Computed values

freestanding (001)-oriented nonpolar Pbcn ZrO2 thin film with a thickness of 6 cation layers, H2O adsorbed on both surfaces at 1 per 28 Å² each, indexed to lattice parameters 5.0, 5.6 and 5.2 Å by r2SCAN+rVV10 (remark: not checked against measurements; the Pbcn crystal isn't quite a minimum; it may have no barrier to the lower form; only metastable) => average bond length d_avg in cation layer 1 from the surface (mean of both sides of the slab) 2.099 Å, average bond length d_avg in cation layer 2 from the surface (mean of both sides of the slab) 2.124 Å, average bond length d_avg in cation layer 3 from the surface (mean of both sides of the slab) 2.114 Å